Computed values

## NaBeSb (space group P63/mmc), temperature: 900, bands: hse06, carriers: electrons, doping: 19
phonons at Γ and the response to a field (r2SCAN+rVV10) results
static dielectric constant used in AMSET: 12.4
ħω_po: 24 meV

## Mg6Se5S (space group C2/m)
DFT-r2SCAN results
lattice thermal conductivity along the a axis at 300 K from the Boltzmann transport equation with r2SCAN: 5.43 W/(m·K)
κph(300 K) parallel to b from the Peierls–Boltzmann equation at the r²SCAN level: 4.98 W/(m·K)
c-axis κ_lat at 300 K from first-principles Boltzmann transport (r²SCAN): 5.31 W/(m·K)
mean free path above which phonons carry half of the heat at 300 K (Boltzmann transport, r²SCAN): 48.1 nm
average LTC at 300 K excluding isotope scattering, from r2SCAN Boltzmann transport calculations: 5.20 W/(m·K)
fractional four-phonon contribution to the inverse lifetime of heat-carrying phonons at 300 K from Boltzmann transport theory at the r2SCAN level: 9.9 %

## Sm2Fe4Co13 (space group No. 160)
DFT-r2SCAN results
shear elastic modulus: 55 GPa
E: 147 GPa

## Y2Si3O3N4 (space group No. 113)
DFT-r2SCAN results
D_calc: 4.30 g/cm^3
E_compound − E_competing phases: 26 meV per atom
cohesive energy: 6.50 eV atom⁻¹